Calculated properties

With r2SCAN, we obtain for the hafnium-yttrium pair (HfAl–YAl) in alpha-Al2O3 (space group R-3c, #167) (charge +1) a mean Bader charge per atom for 3 O atoms lying 1.6 Å from the defect center of -1.53 e, a mean Bader charge per atom for 3 O atoms lying 2.8 Å from the defect center of -1.59 e, a mean Bader charge per atom for 3 O atoms lying 3.0 Å from the defect center of -1.55 e, a mean Bader charge per atom for 3 Al atoms lying 3.0 Å from the defect center of 2.51 e and a mean Bader charge per atom for 3 O atoms lying 4.4 Å from the defect center of -1.67 e.
Calculations on gallium replacing tin (GaSn) in rutile SnO2 (space group P4_2/mnm, #136) (charge +1) with PBEsol (partly with r2SCAN force constants) + T-matrix (remark: not checked against measurements; the defect's scattering is probably a little low; a charged defect's resonance can depend on the cell's size) yield a lowest phonon resonance frequency (sharp or broad resonance) in the scattering phase shifts of 4.0 THz.
With HISS, we obtain for cobalt replacing indium (CoIn) in bixbyite In2O3 (space group Ia-3, #206) (on the In site with 6 O neighbours at a mean 2.18 Å, net spin 4 μB at charge 0 and 3 μB at charge -1) a generalised configuration coordinate offset ΔQ between the 0 and -1 charge states of 1.67 amu^½ Å and a largest atomic displacement between the 0 and -1 charge states of 0.18 Å.
With r2SCAN with a full core hole, we obtain for the O atom (of those within 4 Å) whose 1s level changes most at an O vacancy (charge 0) in amorphous oxide of In and Zn in the atomic ratio 1:3 (remark: such values missed their lab check; a learned potential made the glass; most sites may ionize in a larger cell; some sites aren't minima in HSE06; some sites include a lasting rearrangement of the glass) a mean O K-edge onset energy of the 11 sites coordinated by 1 In and 3 Zn (at a cross section of 0.25 Mb, 1 eV broadening, aligned to the experimental ZnO peak) of 531.52 eV, a ⟨E_onset⟩ of the O K edge (mean of 7 sites coordinated to 4 Zn, σ_abs = 0.25 Mb, broadening 1 eV, aligned to exp. ZnO peak) of 531.90 eV, a centroid of the O K-edge X-ray absorption spectrum between 528 and 548 eV, broadened by 1 eV, aligned to the experimental peak of ZnO and averaged over 27 sites of 538.50 eV, a normalized first moment of the O K-edge XAS over 528–548 eV (1 eV broadening, energy axis aligned to the experimental ZnO peak, lowest of 27 sites) of 537.89 eV, a centroid energy Ec of the O K-edge X-ray absorption spectrum (integration window 528–548 eV, 1 eV broadening, measured ZnO peak as energy calibrant, largest value for 27 sites) of 539.06 eV and a site-to-site variation (1σ) in the O K-edge XAS centroid energy across 27 sites of 0.30 eV.
With harmonic transition-state theory on rev-vdW-DF2, we obtain for the reaction Ir(hfac)(CO)2* → Ir(CO)2* + hfac* on Ir(111) precovered with 5.6 NH per nm² (1.61 nm² cell, hfac: hexafluoroacetylacetonate) (remark: this method missed its lab check on clean surfaces' barriers; the layer rearranges into a lower form than its reference; the layer has a lower arrangement that the search missed; the barrier may be too high, as the path starts above the reactants' lowest state; counts from the reactant's rearranged layer; the top may be too high, as its layer is in a higher form than the reactant's; the search may have missed a lower arrangement of the layer; may be too fast, as any rise to the separated fragments isn't counted) a base-10 logarithm of the forward reaction rate constant in s⁻¹ at 200 °C of -4.5, a base-10 logarithm of the forward reaction rate constant in s⁻¹ at 300 °C of -1.6 and a base-10 logarithm of the forward reaction rate constant in s⁻¹ at 400 °C of 0.4.
With r2SCAN, we obtain for hydrogen interstitial near the heterointerface of an amorphous La2O3 film on amorphous HfO2 (0.1 Å into the amorphous La2O3 from interface 1, bonded to 1 O at charge +1, bonded to 1 Hf + 2 La at charge -1) (remark: one site in one model; the H stays a proton, with its electrons on the stack's own atoms; the same calculation in HSE06 missed its lab check) an effective U for charge state 0 of -2.12 eV.
With rev-vdW-DF2//r2SCAN+rVV10, we obtain for the reaction ZrCp(NMe2)3 → Zr(C5H5)(NMe2)2* + NMe2* (dissociative adsorption) on bare monoclinic HfO2(-111) (1.31 nm² cell) (remark: r2SCAN+rVV10 missed its lab check on barriers) an apparent activation energy (TS relative to the separated reactants) of -1.50 eV and a reverse barrier of 1.28 eV.
Calculations on the nitrogen-vacancy pair (N_i–v_La) in tetragonal LaSi2 (space group I4_1/amd, #141) with RPBE + defect scattering theory (remark: not checked against measurements) yield a Δρ0,avg/c in the dilute limit of 29.1 μΩ cm per at.%.
With r2SCAN, we obtain for an O atom (bonded to 3 Ga; 3.30 Å from the defect) at an O vacancy with one H 3.1 Å away (charge -1; as H on metal; the missing O was bonded to 1 Ga and 2 Zn; the metals nearest to the vacant site are Zn at 1.6 Å, Ga at 1.6 Å, Zn at 2.2 Å, Zn at 2.6 Å and In at 3.3 Å) in a-In–Ga–Zn–O with cation ratio In:Ga:Zn = 2:1:1 (remark: such values missed their lab check; a learned potential made the glass; the structure isn't a minimum in HSE06; it may ionize in a larger cell; metals trap two of the electrons, and in HSE06 such forms are almost never as stable as charge +1) a ¹⁷O quadrupole coupling constant (C_Q) of 4.36 MHz and a quadrupole asymmetry parameter η of 0.58.
Calculations on a single interstitial Co atom in a-Ta2O5 (charge +1, Fermi level at mid-gap, mean over cells' lowest sites) with PBEsol on r2SCAN geometries (remark: not checked against measurements; a learned potential made the glass) yield a solution energy with respect to elemental bulk Co of 0.97 eV and a solution energy relative to a free Co atom of -4.85 eV.
With r2SCAN, we obtain for an O atom (bonded to 1 In and 2 Ga; 3.36 Å from the defect) at interstitial H (charge +1; as a hydroxyl; nearest metals Zn at 2.3 Å, Ga at 2.6 Å, In at 2.6 Å, In at 2.7 Å and Ga at 2.9 Å) in a-In–Ga–Zn–O with cation ratio In:Ga:Zn = 2:3:1 (remark: such values missed their lab check; a learned potential made the glass) a ¹⁷O quadrupole coupling constant (C_Q) of 4.84 MHz and a quadrupole asymmetry parameter η of 0.65.
With harmonic transition-state theory on r2SCAN+rVV10//rev-vdW-DF2, we obtain for the reaction Hf(N(CH3)2)3(NH3)(Cp)* → Hf(N(CH3)2)2(NH3)(Cp)* + N(CH3)2* on Hf/N-terminated HfN(100) (remark: the same calculation in rev-vdW-DF2 missed its lab check on barriers) a base-10 logarithm of the forward reaction rate constant in s⁻¹ at 200 °C of 7.6, a base-10 logarithm of the forward reaction rate constant in s⁻¹ at 300 °C of 8.5, a base-10 logarithm of the forward reaction rate constant in s⁻¹ at 400 °C of 9.2 and a common logarithm of the rate constant of the back reaction in s⁻¹ per site, at 300 °C and unit coverages of -0.4.
Calculations on an O atom (neighbours Ga at 1.86 Å (which has 5 O), Zn at 1.87 Å (4 O), Zn at 1.91 Å (4 O); 2.98 Å from the defect) at an O vacancy (charge +2; the missing O was bonded to 1 Ga and 3 Zn; nearest metals Zn at 1.7 Å, Ga at 2.3 Å, Ga at 2.6 Å, Zn at 2.8 Å and Zn at 2.8 Å) in amorphous In-Ga-Zn oxide (In:Ga:Zn = 1:3:6) with HSE06 ΔSCF on r2SCAN geometries (remark: not checked against measurements; a learned potential made the glass; includes a lasting rearrangement of the glass; without the cell's charged background, about 0.2 eV higher per unit of positive charge) yield a ΔEB(O 1s) with respect to the pristine-film O average of -0.46 eV.
Calculations on the carbon-vacancy pair (CSi–VO) in α-quartz SiO2 (space group P3_221, #154) (net spin 0 μB at charge -2 and 1 μB at charge -3, in a metastable form at charge -2) with DD-r2SCAN (remark: it has rearranged away from the named sites; an unsure charge correction; from an extrapolated curve; such values missed their lab check) yield an energy released on relaxing charge state -3 from the equilibrium geometry of charge state -2 to its own of 4.67 eV.
With LAK on r2SCAN geometries, we obtain for an O atom (bonded to 2 In and 1 Ga; 3.62 Å from the defect) at interstitial H (charge -1; as a hydroxyl; nearest metals Zn at 2.4 Å, In at 2.7 Å, In at 3.1 Å, Ga at 3.1 Å and Ga at 3.2 Å) in a-In–Ga–Zn–O with cation ratio In:Ga:Zn = 4:1:1 (remark: such values missed their lab check; a learned potential made the glass; it may ionize in a larger cell; metals trap two of the electrons, and in HSE06 such forms are almost never as stable as charge +1; includes a lasting rearrangement of the glass) a ¹⁷O quadrupole coupling constant (C_Q) of 4.12 MHz.
Calculations on interstitial boron (B_i) diffusion in hexagonal TaN (space group P-62m, #189) (at rest B takes a site of N and pushes that atom out) with PBEsol on rescaled r2SCAN geometries (remark: not checked against measurements) yield a diffusion barrier along [001] without ZPE correction of 2.98 eV and an Em along [001] (incl. r2SCAN ZPE) of 2.96 eV.
Calculations on gaseous AsOBr2 (name: dibromooxoarsenic) with binary-encounter-Bethe (BEB) theory on G0W0 levels//ωB97X-D3(BJ) (remark: not checked against measurements) yield an electron ionization (EI) cross-section peak energy of 68 eV.
With r2SCAN, we obtain for the 15 O atoms (those within 4 Å of the defect) at an O vacancy holding one H (charge -1; as H on metal; the missing O was bonded to 3 In; nearest metals In at 1.7 Å, In at 2.3 Å, In at 2.5 Å, In at 3.0 Å and In at 3.0 Å) in amorphous oxide of In and Zn in the atomic ratio 2:1 (remark: not checked against measurements; a learned potential made the glass; the structure isn't a minimum in HSE06; it may ionize in a larger cell; metals trap two of the electrons, and in HSE06 such forms are almost never as stable as charge +1; without the cell's charged background, about 0.2 eV higher per unit of positive charge) an average defect-induced change in the initial-state O 1s binding energy of the same atoms of -0.13 eV.
With DD-r2SCAN + one-dimensional multiphonon theory with HSE06 coupling, we obtain for Sn on Mg's site in MgO (space group Fm-3m) (net spin 0 μB at charge +2 and 1 μB at charge +1) (remark: one charge is never the lowest (negative U); from an extrapolated curve; near or past the s-wave limit, so it only shows fast capture; such values missed their lab check badly, and real capture can be far faster) a σn (direct multiphonon, 300 K, q = +2) of 2.4e-13 cm².
With r2SCAN on r2SCAN+rVV10 geometries, we obtain for the reaction Zr-O + NH3 → Zr-NH2 + H-O of one molecule with one Zr-O bond in a-ZrSiO4 (at one 2.19 Å bond picked as typical, with the attacked Zr bonded to 7 O, and the leaving O to 1 Si and 2 Zr at angles of 102° and 105° to the bond) (remark: the same calculation in r2SCAN+rVV10 missed its lab check on reaction energies; a learned potential made the glass; other bonds change too; the search is unsure in glasses with a metal; includes a lasting rearrangement of the glass) an energy change on reaction, starting from the free gas and the gas-free glass (negative when favoured) of 0.84 eV.
Calculations on gaseous MnCp(C2Me2)(CO) (name: (2-butyne)(carbonyl)(cyclopentadienyl)manganese) with binary-encounter-Bethe (BEB) theory on Hartree-Fock orbitals with an ωB97M-V threshold (remark: not checked against measurements; a ground state's spin is unsure) yield a kiz (Maxwellian, Te = 2 eV) of 1.4e-15 m³/s, a kiz (Maxwellian, Te = 3 eV) of 7.6e-15 m³/s, a kiz (Maxwellian, Te = 5 eV) of 3.8e-14 m³/s and a kiz (Maxwellian, Te = 10 eV) of 1.8e-13 m³/s.
Calculations on isolated Al(ads) at step B (triangular microfacet) of Hf(0001) with transition-state theory on PBEsol (remark: the same calculation in r2SCAN+rVV10 missed its lab check on barriers) yield a hop frequency per pathway along the bottom of the step at 25 °C of 1.5e+06 s⁻¹, a hop frequency per pathway along the bottom of the step at 100 °C of 3e+07 s⁻¹, a hop frequency per pathway along the bottom of the step at 250 °C of 8.6e+08 s⁻¹ and a hop frequency per pathway along the bottom of the step at 400 °C of 5.6e+09 s⁻¹.
With rev-vdW-DF2, we obtain for SiH3Cl* → SiH2Cl* + H* on Si-terminated tetragonal WSi2(112) with 9.6 preadsorbed Si atoms/nm² (1.24 nm² cell) (remark: this method missed its lab check on clean surfaces' barriers; the surface itself rearranges; the clean surface's value is doubtful) a change in apparent activation energy relative to the clean surface, both measured from the gas phase of -0.12 eV.
Calculations on a Si dangling bond (backed by two Si and one O) near the interface of HfO2/SiO2 on Si(001) (model 2) (0.5 Å into the Si from interface 1, the upper (001) face of Si against SiO2, total charge 0, reaction: Si• + HF → Si-F + H) with LC-ωPBE + transition-state theory with a kT/h prefactor (remark: one path at one site in one model; the released atom ends up bonded, not free; an end point may not be fully relaxed; the reactants have a lower arrangement; not checked against measurements) yield a lg(kf/s⁻¹), ZPE-corrected, at 125 °C of -1.8 and a lg(kf/s⁻¹), ZPE-corrected, at 400 °C of 4.4.
With r2SCAN+rVV10, we obtain for a shorted Hf0.5Zr0.5O2-based FeCAP (Pca21 phase, (001) orientation) with CoSi2(001) electrodes terminated by silicon (8 cation planes thick, ordered alloy, fluorite-type CoSi2 strained to fit the film, abrupt single-domain model, polarization counted from cubic fluorite, with 1/2 O removed and 1/2 F added for each outermost cation at its top interface, polarized away from the top interface, planes counted from the interface that the polarization points away from) (remark: not checked against measurements; the electrode is strained by up to 5.1%) an average atoms-in-molecules (AIM) charge per cation in cation layer 7 of 2.66 e and an average atoms-in-molecules (AIM) charge per cation in cation layer 8 of 2.29 e.
Calculations on the reaction Al(CH3)3Cl* → Al(CH3)3* + Cl* on Ni(111) with rev-vdW-DF2 (remark: further bonds break past the saddle) yield a r(Al···Cl) of the scissile bond in the transition structure of 3.56 Å, an imaginary frequency of the transition state (magnitude, rigid slab) of 65 cm⁻¹, a Bader charge on the adsorbate in the transition state (net) of 0.05 e and a ZPE difference between transition state and initial state of -0.01 eV.
With harmonic transition-state theory on rev-vdW-DF2, we obtain for the reaction N2H4* → 2 NH2* on Rh(111) precovered with 1.3 hfac per nm² (1.57 nm² cell, hfac: hexafluoroacetylacetonate) (remark: this method missed its lab check on clean surfaces' barriers) a base-10 logarithm of the forward reaction rate constant in s⁻¹ at 200 °C of 8.3, a base-10 logarithm of the forward reaction rate constant in s⁻¹ at 300 °C of 9.3, a base-10 logarithm of the forward reaction rate constant in s⁻¹ at 400 °C of 10.0 and a common logarithm of the rate constant of the back reaction in s⁻¹ per site, at 300 °C and unit coverages of -1.4.
With HSE06 on r2SCAN+rVV10 geometries, we obtain for monoclinic (P21/c) Hf0.5Zr0.5O2 with La on 6.25% of the cation sites, Ce on 3.12% of the cation sites and compensating vacancies on 1.56% of the O sites (stress-free, one quasi-random Zr15Hf14La2CeO63 cell) (remark: not checked against measurements) a relative energy (polar Pca2_1 phase = 0) of -29.9 meV per formula unit.
Calculations on ZrCl4 adsorbate on D0₂₃-type ZrAl3(110), Al termination with RPBE//rev-vdW-DF2 (remark: the same calculation in rev-vdW-DF2 missed its lab check) yield an E_ads (negative if bound) of -1.11 eV and a formation energy with Zr(s), HCl(g) and H2(g) as reference states of -6.61 eV.
Calculations on the aqueous cleavage of the In-N bond of In(OH)2(H2O)-NHIn(OH)2(H2O) (a cluster model of InN) by OH⁻ (3 further explicit waters, etchant at 1 mol/L, hydrolysis) with B3LYP-D4/C-PCM (remark: this method missed its lab check; the metal has fewer neighbors than in many solids, so may react far more easily than its film; the metal may hold too few waters; ωB97M-V's barriers on metals are below measured ones; forms with a further bridge, which can be much lower, were left out) yield a free energy difference at 25 °C between the two points that fix the ωB97M-V barrier (upper minus lower) of 63.5 kJ mol⁻¹.
Calculations on the reaction SiH3N(CH3)2* → SiH2N(CH3)2* + H* on Si-terminated IrSi(011) (axes b < a < c) precovered with 2.5 CH2CHCH2 per nm² (1.57 nm² cell) with r2SCAN+rVV10//rev-vdW-DF2 (remark: the same calculation in rev-vdW-DF2 missed its lab check on clean surfaces' barriers; the layer rearranges into a higher form than its reference, and a lower one may exist; the clean surface's value is doubtful) yield a change in apparent activation energy relative to the clean surface, both measured from the gas phase of 1.31 eV.
Calculations on an ordered monolayer of the phosphonic acid C11H23O3P (R-PO(OH)2 → RPO3H* + H*, R = undec-10-enyl, H* on a surface anion) on adsorbate-free anatase TiO2(101) (5.17 molecules per nm², 2 per cell) with BEEF-vdW on rev-vdW-DF2 geometries (remark: this kind of calculation missed its lab check; such changes were mostly too negative; protons moved, so the layer isn't quite the equation's product) yield a ΔWF upon coating (vacuum-level offset, band bending not included) of -1.12 eV.